First-principles data

Q: What does MACE-MPA-0+D3(BJ) (machine-learned potential) give for cubic CaTiO3 [No. 221]?
A: The lowest zone-center optical phonon frequency (negative if imaginary) is -113.9 1/cm.

Task: estimate the PET-OMat-S+D3(BJ) (machine-learned potential) result for a two-dimensional structure of HfNI (under an in-plane biaxial strain of +2%).
Answer: lowest zone-center optical phonon frequency (negative if imaginary) 61.14 1/cm

Task: estimate the r2SCAN result for Ge3Si [No. 187].
Answer: lowest zone-center optical phonon frequency (negative if imaginary) 55.20 1/cm

Q: What does r2SCAN give for half-Heusler LuPtSb [F-43m]?
A: The lowest zone-center optical phonon frequency (negative if imaginary) is 134.6 1/cm.